Simulation summary

| formula | space group | system | theory | result |
|---|---|---|---|---|
| Ti2SeS3 | P-3m1 | - | r²SCAN+rVV10 | V/N 20 Å^3/atom |
| CsDySb2Te5 | Pnma | - | Boltzmann equation in r²SCAN+rVV10 | proportion of κ_lat due to interband phonon tunnelling at 300 K (r2SCAN with vdW interactions) 28 %; κph anisotropy ratio (max/min, 300 K, r2SCAN-BTE) 2.68; smallest principal value of the lattice thermal conductivity tensor at 300 K from the Boltzmann transport equation with r²SCAN 0.35 W/m-K; average frequency-normalised phonon broadening at 300 K from r2SCAN including dispersion interactions 4.6 %; average κL at 300 K (BTE, r2SCAN) 0.59 W/m-K |
| BaBiF | P4/nmm | - | r²SCAN+rVV10 | V/N 30 Å^3/atom |
| Sc2TiO5 | Cmcm | - | DD-r²SCANH | calculated VBM–CBM gap 5.8 eV |
| Li2ScAg11B4 | P-3m1 | - | r²SCAN | crystallographic density Dx 8.02 g/cm^3; energy relative to competing phases 58 meV atom⁻¹; cohesive energy 3.70 eV atom⁻¹; N(EF) 0.27 per eV per atom |
| YBO3 | R-3c | - | PBEsol | crystallographic density Dx 4.18 g/cm^3; energy relative to competing phases 67 meV atom⁻¹ |
| K3BaMg8Ga3F24 | Pm-3m | - | r²SCAN | net magnetic moment μ 0.0 Bohr magnetons per atom |
| Hf6CN | P-31c | - | r²SCAN | r2SCAN plasma frequency 2.24 eV; electrical resistivity of a square nanowire 8 nm wide at 300 K (r2SCAN) 165.2 μΩ·cm; r2SCAN electron-phonon resistivity at 77 K in the Ziman approximation 23.14 μΩ·cm; Drude relaxation time at 300 K (r2SCAN) 7.0 fs; relative temperature coefficient of the electron-phonon resistivity, d(ln ρ)/dT, at 300 K 0.382 % per K; maximum-to-minimum directional resistivity ratio from the r²SCAN functional 1.02 |
| Ag2AuSn5P6 | I-42m | - | r²SCAN | rigidity modulus 30 GPa; Young's modulus E 78 GPa |
| Tb2Fe17C | C2/m | (010)-oriented surface | r²SCAN | specific surface energy 2.1 J/m^2 |
| double perovskite Tl2NiMnO6 | - | - | r²SCAN+U | energy separation to the next conduction band at the CBM 0.96 eV; smallest separation ΔE_min to the next band for near-edge hole states 0.00 eV; hole effective mass in the lightest direction 0.90 m_e; hole effective mass in the heaviest direction 9.72 m_e; absolute VBM offset between spin channels 0.50 eV; energy separation to the next band at the valence band maximum 0.18 eV |
| Na3BSe3 | P63/m | - | HSE06 | ΔEf -0.9 eV atom⁻¹ |